| Compound | Theory | Conduction-band effective mass [m_0] |
|---|---|---|
| cubic double perovskite strontium aluminum niobate | DFT-r2SCAN | 1.20 |